Computed values

trigonal IrPtAgO₆ (No. 163) was studied in HSE06 hybrid DFT, where its sizes of the largest moments within atomic spheres (Ir) equals 0.95 μB, its sizes of the largest moments within atomic spheres (O) equals 0.28 μB and its sizes of the largest moments within atomic spheres (Pt) equals 0.14 μB.